Simulation summary

BiSi3 (space group Im-3m), biaxial ε_∥ = +2%, (001) plane; DFT (PBEsol) (remark: doubtful); mean Fermi velocity 8.823 10⁵ m/s
indium monosulfide (InS) (space group P63mc); rSCAN; mean Fermi velocity 4.118 10⁵ m/s
lithium monoarsenide (LiAs) (space group P63/mmc); DFT (PBEsol); mean Fermi velocity 6.138 10⁵ m/s
AgCuSn2 (space group P3m1); DFT-LDA (remark: doubtful); mean Fermi velocity 9.112 10⁵ m/s
HfTiSi2 (space group Cmmm); MS2 (remark: doubtful); mean Fermi velocity 3.959 10⁵ m/s
MnFeCo2 (space group P2/m); DFT (PBEsol); mean Fermi velocity 2.316 10⁵ m/s; spin polarisation near the Fermi level 3.56 %; largest spin moment on one atom 2.379 μB
BaPtGe (space group P-6m2), at the lattice parameters of BaPtSb; TPSS (remark: doubtful); mean Fermi velocity 3.500 10⁵ m/s
CoNiCuIn (space group F-43m); revPBE; mean Fermi velocity 2.446 10⁵ m/s
LaPb3 (space group Pm-3m); DFT (PBE) (remark: doubtful); mean Fermi velocity 5.051 10⁵ m/s
TiNbN2 (space group P4/mmm), at the lattice parameters of ZrNbN2; DFT (PBEsol) (remark: doubtful); mean Fermi velocity 6.757 10⁵ m/s
S (space group C2/m); DFT (r2SCAN); mean Fermi velocity 4.880 10⁵ m/s
AgGaOS (space group P3m1), under an applied pressure of 7.5 GPa; DFT (r2SCAN) (remark: doubtful); mean Fermi velocity 2.974 10⁵ m/s